Crystal  Space group  Case  Method  Remark  Result
Ta(NtBu)(NEt2)3 adsorbed on a free monolayer of WS2  -  coverage 0.72 per nm², intact  HSE06-D3//r²SCAN+rVV10  not checked against measurements  adsorption energy, defined as E(adsorbate/surface) − E(surface) − E(free adsorbate) -1.52 eV
4H-SiC  P63mc  Ta on Si's site, 4H polytype, charge -1, spin 1, on the quasi-cubic site of Si, about C3v symmetry, nucleus: Ta with 5 C at 2.07 to 2.77 Å, part of the defect and with the most spin  HSE06  transition-metal guests' couplings missed their lab check; the orbital term is left out, and may be large; the isotropic part lacks core polarization; in a test radical the isotropic part was over 25% off the all-electron value  A_dip(¹⁸¹Ta) (A∥ = A_iso + 2A_dip) 14.3 MHz
β-gallia  C2/m, #12  Be–In complex (Be_Ga–In_Ga), charge +1, spin 1, on the Ga site with 4 O at a mean 1.84 Å and the Ga site with 6 O at a mean 2.00 Å, about C1 symmetry, nucleus: Ga with 6 O at 1.91 to 2.11 Å, 4.19 Å from the atom with the most spin  PBEsol on HSE06 geometries  -  N↑ − N↓ in the atom's Voronoi cell -0.004 electrons
SiO2/Si0.75Ge0.25(001) strained to Si  -  Si dangling bond (backed by two Si and one Ge, a model of the Pb1 centre) near the interface, 1.0 Å into the Si0.75Ge0.25 from interface 1, total charge 0, reaction: Si• + H2S → Si-SH + H  r²SCAN  one path at one site in one model; an end point may not be fully relaxed; not checked against measurements  forward barrier height 1.73 eV